With hybrid DFT (HSE06), we obtain for monoclinic SnPbGe6Se6Te2 in Pm (remark: doubtful: it includes the strain energy of another functional's geometry) a ΔE_mix vs. R3m SnGe3Se3Te and R3m PbGe3Se3Te of -1.273 meV/atom.